Calculated properties

PBEsol+SOC predicts that NaTbO2 [I41/amd] (+0.5% biaxial strain in the (001) plane) has a largest spin moment on one atom of 5.738 μB and a largest orbital moment on one atom, in size of 1.315 μB.
LDA gives Pb3Hg3Se5Te [P3m1] a formation energy of -0.2 eV/atom.
PBEsol predicts that Li2ZnF4 [I4/mmm] has a hole mass (harmonic mean over directions) of 1.224 m_e.
PBEsol gives ilmenite zinc metastannate (+1.5% biaxial strain in the (0001) plane) a static dielectric constant of 16.